[DFT (r2SCAN)] Au1 H6 Li1 Rb2 (space group #139), +1% axial strain in the [100] direction (remark: doubtful): directionally averaged hole effective mass (harmonic mean) = 0.881 m0
[BEEF-vdW] Al4 Co1 Cu1 (space group #12): heat of formation = -0.21 eV per atom